compound  space group  case  functional  result
CaB₄S₇  Pmn2₁, #31  substitutional Fe on the Ca site, at the defect's most favorable μ limit  r²SCAN with HSE06 band edges  formation energy with Fermi level at valence band top (charge +1) 0.61 eV; formation energy with Fermi level at valence band top (charge 0) 1.12 eV; formation energy with Fermi level at valence band top (charge -1) 3.59 eV; formation energy with Fermi level at valence band top (charge -2) 7.38 eV
HfTi5N5  C2/m  neutral N vacancy, site 2b at 0 0.5 0, N-rich  DFT (r2SCAN)  unrelaxed formation energy 3.54 eV; change of net moment 0.3 μB